Computed values

crystal	space group	case	experimental value	functional	result
rutile iridium oxide	-	-	a = 4.49, c = 3.14 Å (rutile)	GGA-PBEsol	unit cell dimension a 4.472 Å; cell parameter along the c axis 3.153 Å
As2Se3	R-3m	-	As2Se3 (phase not stated): smallest direct gap = 2.2 eV (single crystal, optical absorption and photoconduction)	HSE	calculated minimum direct band gap 0.511 eV
GaAl3As4	P-3m1, No. 164	(11-20) surface plane, 5.6 Å thin film	-	GGA-PBE	valence band maximum below the vacuum level 5.01 eV
BaScAlB2O7	R3, No. 146	-	-	r²SCAN	V/N 16.1 Å3/atom